First-principles data

Formula, Symmetry, Case, Method, Remark, Result
Ti3Mo5, C2/m, "(0 1 0) facet, film thickness 11.2 Å", r2SCAN, -, mean nearest-neighbour (NN) spacing 2.658 angstrom; slab thickness between the outermost nuclei 9.133 angstrom; separation of the closest pair of atoms 2.623 angstrom
Ir4Co5, I4/mmm, "(1 1 0) facet, film thickness 11.0 Å", r2SCAN, -, mean nearest-neighbour (NN) spacing 2.536 angstrom; slab thickness between the outermost nuclei 9.217 angstrom; separation of the closest pair of atoms 2.469 angstrom
La2NSeF, C2/m, "(1 1 0) facet, film thickness 7.6 Å", HSE06, -, mean nearest-neighbour (NN) spacing 2.376 angstrom; slab thickness between the outermost nuclei 6.226 angstrom; separation of the closest pair of atoms 2.045 angstrom
CaCo2As2, I4/mmm, "(1 0 1) facet, film thickness 7.4 Å", PBEsol, -, mean nearest-neighbour (NN) spacing 2.378 angstrom; slab thickness between the outermost nuclei 6.500 angstrom; separation of the closest pair of atoms 2.209 angstrom
Sr2As, I4/mmm, "(1 0 0) facet, film thickness 4.8 Å", r2SCAN, -, mean nearest-neighbour (NN) spacing 3.122 angstrom; slab thickness between the outermost nuclei 4.769 angstrom; separation of the closest pair of atoms 3.068 angstrom
V2RhC, R3m, "(11-20) facet, film thickness 8.5 Å", r2SCAN, -, mean nearest-neighbour (NN) spacing 2.111 angstrom; slab thickness between the outermost nuclei 7.327 angstrom; separation of the closest pair of atoms 1.936 angstrom
Fe4Pt5, I4/mmm, "(1 1 0) facet, film thickness 17.0 Å", r2SCAN, -, mean nearest-neighbour (NN) spacing 2.636 angstrom; slab thickness between the outermost nuclei 15.24 angstrom; separation of the closest pair of atoms 2.596 angstrom
Cu7GaAl4, P-1, "(001) surface, 19.0 Å film", r2SCAN, -, mean nearest-neighbour (NN) spacing 2.539 angstrom; slab thickness between the outermost nuclei 17.26 angstrom; separation of the closest pair of atoms 2.488 angstrom
Mn2Pd6Ag, C2/m, "(1 0 0) facet, film thickness 16.4 Å", r2SCAN, not the ground state, mean nearest-neighbour (NN) spacing 2.693 angstrom; slab thickness between the outermost nuclei 15.02 angstrom; separation of the closest pair of atoms 2.625 angstrom
WIr3, Pm-3m, "(1 1 1) facet, film thickness 6.7 Å", r2SCAN, -, mean nearest-neighbour (NN) spacing 2.671 angstrom; slab thickness between the outermost nuclei 4.340 angstrom; separation of the closest pair of atoms 2.660 angstrom
Hf2ZrS4Se2, C2, "two-dimensional (2D) nanosheet, number of layers: 2", HSE06+D3, -, mean nearest-neighbour (NN) spacing 2.562 angstrom; out-of-plane distance between the outermost atoms 9.430 angstrom; average spacing between adjacent layers 6.220 angstrom
Ca5Zn4Ga, P4/mmm, "(1 0 1) facet, film thickness 14.2 Å", r2SCAN, -, mean nearest-neighbour (NN) spacing 2.963 angstrom; slab thickness between the outermost nuclei 13.49 angstrom; separation of the closest pair of atoms 2.544 angstrom
FrPbBi, Imm2, "(1 0 0) facet, film thickness 10.3 Å", HSE06, -, mean nearest-neighbour (NN) spacing 3.428 angstrom; slab thickness between the outermost nuclei 10.01 angstrom; separation of the closest pair of atoms 2.998 angstrom
Cr2ZrS4, -, "film, in (001) orientation,, thickness ≈ 11 Å, indices referred to the ordered cell, Te substituted for the outermost S", PBEsol, -, mean nearest-neighbour (NN) spacing 2.377 angstrom; out-of-plane distance between the outermost atoms 9.266 angstrom; shortest interatomic distance between a substituted site and the remainder of the film 2.710 angstrom
HfCuSi2, P4/nmm, "(1 0 0) facet, film thickness 7.3 Å", r2SCAN, -, mean nearest-neighbour (NN) spacing 2.441 angstrom; slab thickness between the outermost nuclei 5.738 angstrom; separation of the closest pair of atoms 2.248 angstrom
T-YNbO4, -, "(0 0 1) facet, film thickness 5.4 Å", HSE06, -, mean nearest-neighbour (NN) spacing 1.906 angstrom; slab thickness between the outermost nuclei 4.549 angstrom; separation of the closest pair of atoms 1.818 angstrom
Co4CuAl5, P4/mmm, "(110) surface, 8.0 Å film", r2SCAN, -, mean nearest-neighbour (NN) spacing 2.419 angstrom; slab thickness between the outermost nuclei 6.160 angstrom; separation of the closest pair of atoms 2.360 angstrom
Ba2Ag2Sn, C2/c, "(0 1 0) facet, film thickness 12.6 Å", r2SCAN, -, mean nearest-neighbour (NN) spacing 3.045 angstrom; slab thickness between the outermost nuclei 11.44 angstrom; separation of the closest pair of atoms 2.769 angstrom
InGa4P4Sb, Imm2, "(1 0 0) facet, film thickness 7.9 Å", HSE06, -, mean nearest-neighbour (NN) spacing 2.392 angstrom; slab thickness between the outermost nuclei 7.193 angstrom; separation of the closest pair of atoms 2.326 angstrom
Sn2SbSe4, Fdd2, "(1 0 0) facet, film thickness 6.9 Å", r2SCAN, -, mean nearest-neighbour (NN) spacing 2.647 angstrom; slab thickness between the outermost nuclei 6.046 angstrom; separation of the closest pair of atoms 2.605 angstrom
CsCl-type ErZn, -, "(1 1 0) facet, film thickness 7.4 Å", PBEsol, -, mean nearest-neighbour (NN) spacing 2.991 angstrom; slab thickness between the outermost nuclei 4.984 angstrom; separation of the closest pair of atoms 2.945 angstrom
MgLa2Y, C2/m, "(1 0 0) facet, film thickness 10.5 Å", r2SCAN, -, mean nearest-neighbour (NN) spacing 3.354 angstrom; slab thickness between the outermost nuclei 8.096 angstrom; separation of the closest pair of atoms 3.237 angstrom
RbAgInCl6, C2, "(100) surface, 3.5 Å film", r2SCAN, -, mean nearest-neighbour (NN) spacing 2.464 angstrom; slab thickness between the outermost nuclei 2.682 angstrom; separation of the closest pair of atoms 2.360 angstrom
Cs2In2As2O, C2/m, "(1 1 0) facet, film thickness 12.1 Å", HSE06, -, mean nearest-neighbour (NN) spacing 2.556 angstrom; slab thickness between the outermost nuclei 11.66 angstrom; separation of the closest pair of atoms 2.027 angstrom
TaCoCuAl, F-43m, "(1 1 0) facet, film thickness 8.4 Å", r2SCAN, -, mean nearest-neighbour (NN) spacing 2.457 angstrom; slab thickness between the outermost nuclei 7.284 angstrom; separation of the closest pair of atoms 2.372 angstrom
kotulskite (PdTe), P6_3/mmc, "(10-10) facet, film thickness 3.6 Å", r2SCAN, -, mean nearest-neighbour (NN) spacing 2.709 angstrom; slab thickness between the outermost nuclei 1.901 angstrom; separation of the closest pair of atoms 2.709 angstrom
RbPdF6, R-3m, "(11-20) surface, 3.9 Å film", r2SCAN, -, mean nearest-neighbour (NN) spacing 2.002 angstrom; slab thickness between the outermost nuclei 2.608 angstrom; separation of the closest pair of atoms 1.873 angstrom
WSb2S, C2/m, "(110) surface, 12.5 Å film", r2SCAN, -, mean nearest-neighbour (NN) spacing 2.566 angstrom; slab thickness between the outermost nuclei 12.15 angstrom; separation of the closest pair of atoms 2.244 angstrom
Fr4OCl2, I4/mmm, "(100) surface, 8.7 Å film", HSE06, -, mean nearest-neighbour (NN) spacing 3.079 angstrom; slab thickness between the outermost nuclei 6.350 angstrom; separation of the closest pair of atoms 2.825 angstrom
Cu2PSe4, I-42m, "(101) surface, 14.5 Å film", r2SCAN, -, mean nearest-neighbour (NN) spacing 2.263 angstrom; slab thickness between the outermost nuclei 13.48 angstrom; separation of the closest pair of atoms 2.177 angstrom
Fe4PdNi7, P-1, "(0 0 1) facet, film thickness 18.4 Å", r2SCAN, -, mean nearest-neighbour (NN) spacing 2.440 angstrom; slab thickness between the outermost nuclei 16.57 angstrom; separation of the closest pair of atoms 2.399 angstrom
NiWP2, P63/mmc, "(10-10) surface, 5.7 Å film", r2SCAN, -, mean nearest-neighbour (NN) spacing 2.285 angstrom; slab thickness between the outermost nuclei 4.741 angstrom; separation of the closest pair of atoms 2.180 angstrom